First-principles data

SrLaYF8 (space group C2, No. 5) was studied in vdW-DF-cx, where its formation energy equals -4.29 eV/atom. Ti2CN4 (space group P-3m1, No. 164) was studied in GLLB-SC, where its electron effective mass equals 1.06 m_e. Within DFT-HSE06, Ga3P2Sb (space group P-4m2, No. 115) is found to have a formation energy of -0.37 eV/atom. Ti2Ge5C7 (space group R3m, No. 160) was studied in DFT-PBEsol, where its calculated smallest direct gap equals 1.451 eV. Within DFT-HSE06, Sr2AuAg (space group P4/mmm, No. 123) is found to have a lowest optical phonon at the zone centre (negative if imaginary) of 52.93 cm⁻¹. CaMgAu2 (space group P4/mmm, No. 123) (sheared by +3.6% between the [100] and [001] axes) was studied in DFT-r2SCAN, where its density of states within about 0.2 eV of the Fermi level equals 0.377 states/eV per atom, its mean Fermi velocity equals 8.678 10⁵ m/s, its energy relative to the unstrained cell equals 2.097 meV/atom and its shear stress equals 0.964 GPa. Within SCAN, CaCu2As2 (space group P-3m1, No. 164) (fixed CaMn2As2 cell) is found to have a density of states within about 0.2 eV of the Fermi level of 0.791 states/eV per atom. AlPS4 (space group I-4, No. 82) was studied in DFT-PBEsol, where its formation energy equals -0.59 eV/atom.